First-principles data

beta-gallium sesquioxide (space group #12), Ge(Ga)–Ti(Ga) complex, charge +1, spin 1/2, on the Ga site with 4 O at a mean 1.84 Å and the Ga site with 6 O at a mean 2.00 Å, about C1 symmetry, nucleus: Ga with 4 O at 1.83 to 1.87 Å, 3.45 Å from the atom with the most spin by r2SCAN on HSE06 geometries (remark: rough, as it's sensitive to the k-mesh; the isotropic part lacks core polarization; in a test radical the isotropic part was over 25% off the all-electron value) => gallium-69 contact hyperfine constant 18.4 MHz, b(⁶⁹Ga) (axial hf term, A∥ = a + 2b) 0.73 MHz
4H-carborundum, Si(C)–O(i) complex, 4H polytype, charge -1, spin 1/2, on the hexagonal site of C, about Cs symmetry, nucleus: Si with 4 C at 1.88 to 1.89 Å, 4.89 Å from the atom with the most spin by HSE06 (remark: this charge is never the stable one) => ∫(ρ↑ − ρ↓) dV over the atom's Voronoi cell 0.017 electrons, integrated s spin density inside the atomic PAW sphere 0.003 electrons, p-orbital spin population in the atom's PAW sphere 0.005 electrons, atomic d spin population ρd (PAW sphere) 0.003 electrons
(110) face of GaP with no preadsorbed species, etch step *GaCl + Cl2(g) → *GaCl-Cl + Cl (on 1 P), where Cl is shared with Ga (Cl2 splitting its Cl-Cl bond; once the site has reacted with 1 Cl2), simulation cell of 1.25 nm² by r2SCAN+rVV10 (remark: not checked against measurements; a barrierless path may exist; a higher saddle may lie on the way; a lower path may exist; the molecule first splits at other atoms; the saddle covers only a later part of the step) => activation energy relative to the start of the reaction path 0.96 eV, ΔETS vs. isolated reactants -2.04 eV
amorphous indium gallium zinc oxide with an atomic ratio of In:Ga:Zn = 1:4:1, O atom (bonded to 3 Ga; 3.29 Å from the defect) at interstitial H (charge +1; as a hydroxyl; nearest metals Ga at 2.5 Å, Ga at 2.5 Å, Ga at 2.8 Å, Ga at 2.8 Å and In at 3.0 Å) by r²SCAN (remark: such values missed their lab check; a learned potential made the glass) => C_Q(¹⁷O) 5.38 MHz, asymmetry parameter η of the electric field gradient tensor 0.13
hydroxylated (0001) surface of α-Al2O3 at a bridging OH coverage of 15.3 nm⁻², band of the bend of OH bonded to two Al (the 2nd highest in wavenumber of 3 such; 2 modes per cell) at the reacting site before the step O-H* + Si(nPr)Cl3 → O-Si(nPr)Cl2* + HCl, in-plane cell area of 1.4 nm² by r2SCAN+rVV10 (remark: such values missed their lab check in r2SCAN+rVV10; less sure, as it couples to atoms that were held) => harmonic wavenumber of the lowest mode in the band 806 cm^-1, highest harmonic normal-mode frequency within the band 817 cm^-1
clean (111) surface of rhodium, C atom (in C2H6N; bonded to 3 H and N; one of 2 alike) of the adsorbed product of the step SiMe3(NMe2) → SiMe3* + NMe2*, adsorption density 1.01 nm⁻² by r2SCAN ΔSCF on r2SCAN+rVV10 geometries (remark: not checked against measurements; the product may have lower forms) => core-level C 1s binding-energy shift (relative to C bonded to 3 H and N in gaseous SiMe3(NMe2), after adding the adsorbate-free surface's work function) -0.98 eV, initial-state contribution to ΔEB(C 1s), referred to the vacuum level by adding the adsorbate-free slab's work function, relative to the C site with one N and 3 H neighbors in (CH3)3SiN(CH3)2(g) 1.70 eV, screening part of the carbon 1s core-level shift measured from C with 3 H and one N as bonded neighbours in SiMe3(NMe2) vapour (aligned to the vacuum level by adding the adsorbate-free work function) -2.68 eV
niobium subnitride (space group #162), point defect Cd(Nb) by optB86b-vdW on r2SCAN geometries (remark: not checked against measurements) => dissolution energy of Cd with elemental bulk Cd and Nb as reference states 3.13 eV
V_C near the interface of SiO2 on polar 4H-SiC surfaces (interface model 3), 6.4 Å deep in 4H-SiC from interface 1, SiO2 on the (0001) Si face, 4-fold Si-coordinated site by HISS (remark: one site in one model; shallow levels aren't counted) => stable charge state at the VBM of 4H-SiC 2 e, thermodynamically stable charge state with the Fermi level at the 4H-SiC CBM -2 e